Computed values

RuBiO3 (R3c, no. 161) ((0001) plane strained biaxially by +1.5%) was studied in DFT (PBE), where its D(E) averaged from about 0.2 eV below to about 0.2 eV above E_F equals 0.695 states/eV per atom, its strain-induced change in total energy equals 5.249 meV per atom and its mean in-plane stress σ_∥ (positive = tensile) equals 4.738 GPa.
Within DFT (PBE), Lu3Mn9Ni2 (Immm) is found to have a net spin moment of 0.1 μ_B/atom.
Within DFT-LDA, InB3N4 (Pmm2, no. 25) is found to have a D(E) averaged from about 0.2 eV below to about 0.2 eV above E_F of 0.117 states/eV per atom.
Ga2TeSe (P-6m2) (P-6m2 order with 5% unlike pairs) was studied in PBE+D3(BJ), where its energy difference ΔE with respect to the P-6m2 arrangement having 30% dissimilar-atom pairs equals -0.360 meV per atom.